First-principles data

compound; symmetry; system; functional; remark; result
Cd₇Sb; P4/mmm, tetragonal; -; DFT-r2SCAN; doubtful; density of states within about 0.2 eV of the Fermi energy 0.406 states/eV per atom
RbBaInP₂; P-4m2, tetragonal; -; DFT-PBEsol; doubtful; density of states within about 0.2 eV of the Fermi energy 0.129 states/eV per atom
FeCo2Si6; P-3m1; +1% uniaxial strain along [0001]; DFT-PBE; -; density of states within about 0.2 eV of the Fermi energy 0.527 states/eV per atom
IrCu2Al6; I4/mmm; at 3 GPa; rev-vdW-DF2; -; density of states within about 0.2 eV of the Fermi energy 0.325 states/eV per atom
W₂PtNi; Pmmm, orthorhombic; -; DFT-PBE; -; "density of states within about 0.2 eV of the Fermi energy 0.745 states/eV per atom; Fermi velocity averaged over the Fermi surface 3.642 10⁵ m/s; VRH shear modulus G 97.11 GPa; Young's modulus (Voigt–Reuss–Hill average) 260.7 GPa; direction-averaged Drude plasma frequency 5.052 eV; ρ0λ averaged over transport directions 9.569 10⁻¹⁶ Ω m²"
HfZr₃Si₄; Pm, monoclinic; -; rev-vdW-DF2; -; density of states within about 0.2 eV of the Fermi energy 0.247 states/eV per atom
A15 Ta₃Au; -; +0.75% isotropic strain within the (001) plane; WC; -; density of states within about 0.2 eV of the Fermi energy 1.402 states/eV per atom
gold; Fm-3m, cubic; -; PBE+SOC; -; "density of states within about 0.2 eV of the Fermi energy 0.308 states/eV per atom; Fermi velocity averaged over the Fermi surface 12.70 10⁵ m/s"
CaLaTi₂O₆; Fm-3m, cubic; -; DFT-PBE; -; "density of states within about 0.2 eV of the Fermi energy 0.267 states/eV per atom; VRH shear modulus G 91.99 GPa; Young's modulus (Voigt–Reuss–Hill average) 235.9 GPa; single-crystal elastic constant C11 333.2 GPa; single-crystal elastic constant C12 104.2 GPa; single-crystal elastic constant C44 79.43 GPa"
caesium copper trichloride; Pm-3m, cubic; -; DFT-PBE; -; density of states within about 0.2 eV of the Fermi energy 0.359 states/eV per atom
InGaAs₂; R-3m, rhombohedral; +0.8% isotropic strain within the (0001) plane; DFT-PBE; -; "density of states within about 0.2 eV of the Fermi energy 0.568 states/eV per atom; Fermi velocity averaged over the Fermi surface 7.531 10⁵ m/s; E(ε) − E(0) 0.348 meV per atom; half-trace of the in-plane stress tensor (compression negative) 0.519 GPa"
Nb₄W₃Mo; Pm, monoclinic; (001)-plane biaxial strain: -4.5%, cell clamped out of plane; DFT-PBE; -; "density of states within about 0.2 eV of the Fermi energy 0.535 states/eV per atom; E(ε) − E(0) 124.7 meV per atom; half-trace of the in-plane stress tensor (compression negative) -29.12 GPa"